{"formula": "diamond cubic elemental silicon", "case": "Pt–Se defect pair (Pt_Si–Se_Si), charge 0, spin 1, about C3v symmetry, nucleus: Si with 4 Si at 2.36 Å, 7.7 Å from the atom with the most spin, mean of 6 alike", "xc": "DD-PBE0 on HSE06 geometries", "remark": "the ground state is unsure; sensitive to the k-mesh; rough, as it's sensitive to the k-mesh; the isotropic part lacks core polarization", "isotropic ²⁹Si hyperfine coupling a [MHz]": -3.44, "axial ²⁹Si hyperfine coupling b (A∥ = a + 2b) [MHz]": -0.87}
{"formula": "4H-carborundum", "sg": "No. 186", "case": "interstitial Si (Siᵢ), 4H polytype, charge +1, spin 1/2, about C1 symmetry, nucleus: Si with 4 C at 1.82 to 2.03 Å and 1 Si at 2.35 Å, 3.43 Å from the atom with the most spin", "xc": "PBEsol on HSE06 geometries", "remark": "this charge is never the stable one; probably depends on the cell's size; sensitive to the k-mesh; rough, as it's sensitive to the k-mesh; the isotropic part lacks core polarization", "isotropic ²⁹Si hyperfine coupling a [MHz]": -36.3, "axial ²⁹Si hyperfine coupling b (A∥ = a + 2b) [MHz]": -5.21}